[rev-vdW-DF2] the reaction HCOOH* → HCOO* + H* on Rh(111) precovered with 9.9 CO per nm², 1.01 nm² cell (remark: not checked against measurements): surface reaction energy ΔE, each adsorbate in its own cell = 0.35 eV
[r²SCAN+rVV10] bare W(110), bis(cyclopentadienyl)dimethylhafnium adsorbed on a full inhibitor layer of (dimethylamino)trimethylsilane (bound by SiMe3(NMe2) → SiC5H14N* + ½ H2; 2.0 per nm²), 1.48 nm² cell: minimum molecule–inhibitor H–H distance = 2.20 Å, vertical distance of the precursor's Hf above the undisturbed layer's highest heavy atom = 2.6 Å, Q_Bader(adsorbate) = -0.01 e
[CCSD(T)//ωB97X-D3(BJ)] gas-phase DEA reaction ZrCl2 + e⁻ → ZrCl⁻ + Cl (remark: not checked against measurements): thermochemical reaction threshold ΔE(0 K) = 4.15 eV
[ωB97M-V/C-PCM//B3LYP-D4] water attack on the SiN_x model cluster Si(OH)2F-NHSiH3 in the aqueous phase with rupture of the Si–N bond, 3 further explicit waters, in pure water, associative path (remark: this method missed its lab check): Gibbs energy change ΔG for forming the prereaction complex from the separated reactants at 25 °C = 12.8 kJ/mol, G(TS1) − G(separated reactants) for Si–O formation at 25 °C = 38.2 kJ/mol, relative free energy ΔG of the adduct IM1 at 25 °C (separated reactants taken as zero) = 31.2 kJ/mol, Gibbs free energy of the second intermediate (adduct) relative to the separated reactants at 25 °C = 53.0 kJ/mol, G_rel of the 3rd TS (H transfer, T = 25 °C, zero at separated reactants) = 65.4 kJ/mol, ΔG(INT3, adduct) vs. separated reactants at 25 °C = 5.9 kJ/mol
[B2GP-PLYP-D3(BJ)//ωB97X-D3(BJ)] electron-impact ion-pair formation from gas-phase W(CO)5(OH2) producing W(CO)4(OH2)⁻ and CO⁺ (remark: not checked against measurements): thermochemical reaction threshold ΔE(0 K) = 14.53 eV
[DD-RSH-CAM] cubic gallium monoarsenide, Ta dopant on a Ga site: emission linewidth at 300 K for electron capture by the +1 charge state = 0.19 eV
[HISS] O at an interstitial site in amorphous In-Ga-Zn oxide (In:Ga:Zn = 4:1:1 at. ratio), at a site where it rests at charge 0 as a peroxide ion, with O bonded to In at 2.12 Å, In at 2.29 Å, and O bonded to Ga at 2.07 Å, In at 2.17 Å, In at 2.49 Å, Fermi level at the conduction band minimum, against ½O2 (remark: a learned potential made the glass; not checked against measurements, and a related check on crystals missed; a single hole may be bound too weakly; one site in one model): E^f (q = -1) = -0.43 eV
[DFT-PBEsol] hydroxylated monoclinic HfO2(001), with 7.6 bridging OH per nm², band of the bend of OH bonded to two Hf (the highest in wavenumber of 3 such; one mode per cell) at the reacting site after the step O-H* + SiMe3(NMe2) → O-SiMe3* + HNMe2, 1.1 nm² cell (remark: not checked against measurements; the product may have lower forms): IR intensity per cell with the field normal to the surface = 0.2 km/mol
[B3LYP-D4/C-PCM] rupture of the Si–N linkage upon OH⁻ attack on Si(NHSiH3)(NH2)2–NH2 (a molecular model of silicon nitride) in aqueous media, 3 further explicit waters, etchant at 1 mol/L, associative path (remark: this method missed its lab check; ωB97M-V's Si-N barriers are far below those from measured etch rates): free energy rise between the two structures that determine the ωB97M-V barrier (25 °C) = 73.6 kJ/mol
[r²SCAN+rVV10] amorphous SiO2 with 4.1 OH per nm², band of the O-H stretch of hydrogen-bonded OH bonded to Si (2 modes per cell) at the reacting site after the step O-H* + Si(nPr)(OMe)3 → O-Si(nPr)(OMe)2* + MeOH, 1.5 nm² cell (remark: such values missed their lab check in r2SCAN+rVV10; one small patch, and a learned potential made the glass; the product may have lower forms; rough for a hydrogen-bonded group): 0→1 transition wavenumber (Morse oscillator estimate) = 3172 cm⁻¹
[RPBE on rescaled r²SCAN geometries] IrAl [Pm-3m, #221] (remark: not checked against measurements): area-normalised bulk conductance in the ballistic limit ([1-21] direction, 300 K) = 0.326 ×10¹⁵ S/m²
[ωB97M-V//ωB97X-D3(BJ)] gaseous AlH3(OH2), name: aquatrihydridoaluminium (remark: the ion is at best metastable): Al 3p character of the excess-electron orbital in the fragmented anion = 78 %, Al 3s character of the excess-electron orbital in the fragmented anion = 12 %, H 1s character of the excess-electron orbital in the fragmented anion = 6 %, excess-electron orbital RMS radius, dissociated anion = 2.2 Å
[ωB97X-D3(BJ)] gaseous AsF3, name: arsenic trifluoride: ω_1 (harmonic, 6 modes in ascending order) = 263 cm⁻¹, ω_2 (harmonic, 6 modes in ascending order) = 264 cm⁻¹, ω_3 (harmonic, 6 modes in ascending order) = 340 cm⁻¹, ω_4 (harmonic, 6 modes in ascending order) = 708 cm⁻¹, ω_5 (harmonic, 6 modes in ascending order) = 710 cm⁻¹, ω_6 (harmonic, 6 modes in ascending order) = 752 cm⁻¹
[LC-ωPBE-D3(BJ)/SMD//B3LYP-D4] the aqueous cleavage of the Si-N bond of Si(OH)3-NHBH2 (a cluster model of SiBN) by acid hydrolysis with H3O⁺, 3 further explicit waters, etchant at 1 mol/L, associative path (remark: this method missed its lab check; probably too high, as the hydronium must stay beside the bond): Gibbs energy change ΔG for forming the prereaction complex from the separated reactants at 25 °C = 30.0 kJ/mol, G(TS1) − G(separated reactants) for Si–O formation at 25 °C = 95.4 kJ/mol, free energy of the adduct intermediate relative to the isolated reactants at 25 °C = 71.9 kJ/mol, Gibbs free energy of TS2 (Si–N bond cleavage with 2 H transfers) relative to the separated reactants at 25 °C = 70.7 kJ/mol, G(product complex) − G(separated reactants) at 25 °C = 3.3 kJ/mol
[optB88-vdW//rev-vdW-DF2] adsorbed CH2CCH2 on the Si-terminated (011) facet of IrSi (axes chosen so that b < a < c) (remark: the same calculation in rev-vdW-DF2 missed its lab check): adsorption energy, with more negative values meaning stronger binding = -1.69 eV, formation energy ΔE_f with respect to gaseous CH4 and H2 = 2.95 eV
[ωB97M-V//ωB97X-D3(BJ)] gaseous Ta(SH)3, name: tris(sulfanyl)tantalum (remark: a ground state's spin is unsure): Ta 5d character of the orbital vacated on vertical ionization = 69 %, Ta 6s character of the orbital vacated on vertical ionization = 18 %, S 3p character of the orbital vacated on vertical ionization = 7 %, H 1s character of the orbital vacated on vertical ionization = 4 %, rms radius of the hole orbital for vertical ionization = 1.6 Å
[RPBE ΔSCF on r²SCAN+rVV10 geometries] clean NiSi(010) slab (Miller indices referred to the Pnma cell with b shortest), surface Si atom (bonded to 4 Ni and Si, and to Si of the adsorbate; 0.1 Å above the adsorbate-free surface's top heavy atom) beside intact adsorbed SiHCl3, coverage 0.89 per nm² (remark: its lab check passed, but had no case like this; the thin slab distorts; the surface is metastable, as it has a lower form; at best metastable, as a reacted form is lower): silicon 2p3/2 electron binding energy below the Fermi level after calibration against a single experimental peak = 99.29 eV, Si 2p3/2 BE shift from the substrate signal = -0.38 eV
[rev-vdW-DF2] CCN/Al3Ta(110) (Al-terminated): nearest-neighbour C_ads–Al_surf distance = 1.97 Å, nearest-neighbour C_ads–Ta_surf distance = 2.47 Å, nearest-neighbour N_ads–Al_surf distance = 1.96 Å, adsorbate C–C bond length = 1.34 Å, d_C–N of the adsorbed species = 1.22 Å
[scalar-relativistic r²SCAN] isolated neutral He–N atom pair, lowest electronic state found: ΔE from the lowest to the next-lowest electronic configuration found at R = 1.2 Å = 0.90 eV, ΔE from the lowest to the next-lowest electronic configuration found at R = 1.3 Å = 0.19 eV
[DFT (r2SCAN)] non-crystalline In-Ga oxide of metal composition In:Ga = 1:5, H atom (neighbours Ga at 1.69 Å (which has 4 O), Ga at 1.82 Å (4 O); nearest O at 2.65 and 2.68 Å) at an O vacancy holding one H (charge 0; as H on metal; the missing O was bonded to 3 Ga; nearest metals Ga at 1.9 Å, Ga at 1.9 Å, Ga at 2.0 Å, Ga at 3.1 Å and Ga at 3.6 Å) (remark: not checked against measurements; a learned potential made the glass; this form is never the stable one in HSE06): isotropic part of the ¹H hyperfine tensor = 85.5 MHz, smallest-magnitude principal value of the ¹H hyperfine tensor = 78.2 MHz, second-strongest principal hyperfine coupling to the hydrogen-1 nucleus = 80.9 MHz, largest-magnitude principal value of the ¹H hyperfine tensor = 97.3 MHz
[RPBE ΔSCF on r²SCAN+rVV10 geometries] bare C54-TiSi2(001), surface Ti atom (bonded to 8 Si, and to Cl of the adsorbate; 0.1 Å above the adsorbate-free surface's top heavy atom; one of 2 alike) beside reacted Cl2 (split into 2 × Cl (on Ti)), coverage 0.64 per nm² (remark: its lab check passed, but had no case like this; the thin slab distorts; the surface is metastable, as it has a lower form; other products may be lower): Ti 2p3/2 BE shift from the substrate signal = 0.88 eV
[DFT (r2SCAN)] amorphous In-Ga-Zn oxide (In:Ga:Zn = 2:1:1), O atom (bonded to 1 In, 1 Ga and 2 Zn; 3.16 Å from the defect) at an O vacancy holding one H (charge -1; as H on metal; the missing O was bonded to 1 In and 2 Ga; nearest metals Ga at 1.9 Å, In at 2.0 Å, Ga at 2.7 Å, Zn at 3.1 Å and Zn at 3.3 Å) (remark: such values missed their lab check; a learned potential made the glass; it may ionize in a larger cell; metals trap two of the electrons, and in HSE06 such forms are almost never as stable as charge +1): ¹⁷O QCC (C_Q) = 2.02 MHz, quadrupolar asymmetry parameter η_Q = 0.81
[PBE0-D3(BJ)] gaseous InF: interatomic distance between the central indium atom and the fluorine atom of the ligand = 1.995 Å, IAO atomic charge at the In centre = 0.65 e, QTAIM atomic charge q(In) at the central atom = 0.78 e
[optB88-vdW//rev-vdW-DF2] adsorbed layer of CO on Si-terminated MnP-type RhSi(011), indexed with b < a < c, 1.58 nm² cell (remark: not checked against measurements; lies above a mixture of thinner and denser layers in rev-vdW-DF2): average adsorption energy per adsorbate at a coverage of 7.6 nm⁻² (negative if bound) = -1.02 eV
[DFT (r2SCAN)] GaN (wurtzite), Sc content 33.3% of all cation sites, adjacent basal planes filled in turn by Sc, stress-free, Ga32Sc16N48 cell (remark: not checked against measurements): k_t² = 2.7 %
[HISS] nitrogen vacancy near the interface between hexagonal BN and monolayer MoS2, 1.8 Å into the h-BN from interface 1, at a site bonded to 3 B (remark: one site in one model; shallow levels aren't counted): charge state of lowest formation energy for E_F from E_v to E_c of monolayer MoS2 = 1 e
[transition-state theory on r²SCAN+rVV10] W native oxide, modeled as a-WO3 with 4.1 OH/nm², reaction hexyne → C6H9* + H* (by C-H scission; hexyne = 3-hexyne), 1.46 nm² cell, gas at 10 Pa (remark: this method missed its lab check on sticking probabilities; a by-product's leaving isn't counted; a lower path may exist; a spin crossing wasn't calculated; its electronic state is in doubt; one patch of a glass that a learned potential made; the product can fall back, so it assumes a further step that takes 1 s; with estimated vibrations): log10 of net reaction events per site per second at 150 °C, disregarding competing reactions = -22.6, log10 of net reaction events per site per second at 250 °C, disregarding competing reactions = -21.0, log10 of net reaction events per site per second at 350 °C, disregarding competing reactions = -20.0, log10 of net reaction events per site per second at 450 °C, disregarding competing reactions = -19.3
[rev-vdW-DF2] reaction Mo((CH3)3CN)2(N(CH3)2)(NH)* → Mo((CH3)3CN)2(NH)* + N(CH3)2* on Mo/N-terminated β-Mo2N(001) (remark: this method missed its lab check; the program warned about an electronic state): forward activation barrier from the adsorbed reactant = 0.87 eV
[r²SCAN with semicore states] amorphous InGaZnO_x (In/Ga/Zn molar ratio 5/1/3), Zn atom (bonded to 4 O at 1.90 to 2.06 Å), defect-free, quenched sample 3 (remark: such values missed their lab check; a learned potential made the glass): ⁶⁷Zn quadrupole coupling C_Q (eQV_zz/h) = 28.1 MHz
[PBEsol ΔSCF on r²SCAN+rVV10 geometries] Ru(0001), with a quarter layer of O in hcp hollows (2×2), C atom (bonded to 3 H and Si; one of 3 alike) of intact adsorbed trimethyl(pyrrolidino)silane, coverage 0.99 per nm² (remark: not checked against measurements; the hole is probably overscreened in this small cell; a charge-transfer final state, so the main line may lie higher): core-level C 1s binding-energy shift (relative to C bonded to 3 H and Si in gaseous SiMe3(NC4H8), after adding the adsorbate-free surface's work function) = 0.38 eV
[optB88-vdW//r²SCAN+rVV10] bare copper(111), reaction [C5H7O2]* + Hf(OiPr)4 → OiPr* + [C5H7O2]Hf(OiPr)3* (Hf(OiPr)4 = tetraisopropoxohafnium) at a full inhibitor layer of acetylacetone (enol) (bound by Hacac → C5H7O2* + ½ H2; 2.7 per nm²), 1.48 nm² cell (remark: not checked against measurements; a product has no bond to the surface, and might desorb): energy change of reaction from isolated reactants to adsorbed products = -1.41 eV
[ωB97M-V without VV10//ωB97X-D3(BJ)] gaseous Ga(NHMe)3, name: tris(methylamido)gallium (remark: not checked against measurements): orientationally averaged static electronic polarizability = 13.8 Å^3